Simulation summary

surface reaction between RhCl(PF₃)₂* and BH₂* giving Rh(PF₃)₂* and BH₂Cl* on rhodium (100) | harmonic transition-state theory on r2SCAN+rVV10//rev-vdW-DF2 (remark: the same calculation in rev-vdW-DF2 missed its lab check on barriers; a bond is so stretched that an adsorbate may be little more than its pieces; only an estimate, as no saddle converged; further bonds break past the saddle) | log10(k_f/s⁻¹) at 200 °C, per site at unit coverages: 1.0 | log10(k_f/s⁻¹) at 300 °C, per site at unit coverages: 3.0 | log10(k_f/s⁻¹) at 400 °C, per site at unit coverages: 4.4
aqueous oxidation of the Si-Si bond of Si(NH2)3-SiH3 (a cluster model of silicon-rich nitride) by HO2⁻, 3 extra explicit H2O, [etchant] = 1 M, multistep oxidation pathway | LC-ωPBE-D3(BJ)/SMD//B3LYP-D4 (remark: this method missed its lab check) | maximum Gibbs energy rise from the reactants or any minimum to a later transition state at 25 °C: 50.2 kJ/mol | base-10 logarithm of the per-bond Eyring rate in s⁻¹ at 25 °C and an etchant concentration of 1 mol L⁻¹: 4.0
(2×2)-O/Ru(0001) (0.25 ML, hcp hollow), Al atom (bonded to C and 2 Cl, and to O of the surface) of intact adsorbed AlMeCl2, surface coverage 0.99 nm⁻² | r2SCAN ΔSCF on r2SCAN+rVV10 geometries (remark: its lab check passed, but had no case like this; its calibration, in a metal, may not carry over) | Al 2p3/2 binding energy (referenced to the Fermi level, calibrated to one measured line): 74.19 eV
amorphous In-Zn-O with In:Zn = 1:3, O atom (bonded to 4 Zn; 2.79 Å from the defect) at an O vacancy holding one H (charge +1; as H on metal; the missing O was bonded to 1 In and 3 Zn; nearest metals Zn at 1.8 Å, In at 2.1 Å, Zn at 2.5 Å, Zn at 2.6 Å and Zn at 2.9 Å) | HSE06 on r2SCAN geometries (remark: such values missed their lab check; a learned potential made the glass) | ¹⁷O C_Q: 3.07 MHz
trigonal Ta₂N in P3̄m1, No. 164, freestanding 1.17-nm-thick (011̄1)-oriented thin film, slab of 15 atomic planes cleaved to leave Ta 0.18 Å above the underlying N plane on each face, conduction along [112̄3̄] at 300 K | r²SCAN (remark: not checked against measurements) | ballistic conductance per unit width: 8.69 G₀/nm | Sharvin conductance per unit cross section G_Sh/A: 0.576 ×10¹⁵ S/m² | ballistic G/A as a fraction of the bulk value: 0.663 | bulk-normalized conductivity (CRTA, same τ as bulk): 0.361
a-SiO₂ (4.1 OH/nm²), gain peak (mostly the O-H stretch of hydrogen-bonded OH bonded to Si; the lower in wavenumber of 2 such) in the infrared difference spectrum (after less before, reacting groups only, field normal to the surface, 20 cm-1 line width) of the step O-H* + O-Hf(OH)3* → (O)2Hf(OH)2* + H2O (earlier: HfCl4 binds at O-H and loses Cl as HCl, then H2O replaces the grafted group's Cl with OH, releasing HCl (three times)), in-plane cell area of 1.5 nm² | r2SCAN+rVV10 (remark: not checked against measurements; one small patch, and a learned potential made the glass; the product may have lower forms) | gain in integrated IR intensity per cell, taken as that of one line of matching height: 290 km/mol
hexagonal MoC in P6̄m2, No. 187, one excess W atom, kick-out configuration on an Mo site | r²SCAN | W Bader charge: 1.50 e | magnetic moment on the W atom: 0 Bohr magnetons | relaxation volume: 19.3 Å3 | nearest W–C separation: 2.17 Å
SiH₃CH₃/C54-TiSi₂(111) (Si termination, Br precoverage 8.8 nm⁻²), in-plane cell area 1.36 nm² | RPBE//rev-vdW-DF2 (remark: the same calculation in rev-vdW-DF2 missed its lab check on clean surfaces; the surface itself rearranges; an adsorbed state may be short-lived; the layer has a lower arrangement that the search missed; the search may have missed a lower arrangement of the layer; may include a further rebuilding of the surface; the layer is metastable; it binds differently on the clean surface) | change in adsorbate binding energy from the clean surface (positive = weakened, negative = strengthened): -0.06 eV